{"compound": "AgCl", "space_group": "P42/mnm", "system": "(100) surface, 3.5 Å film", "method": "HSE06+BSE", "binding energy of the lowest direct exciton [eV]": 1.666, "energy of the lowest bright exciton [eV]": 1.597}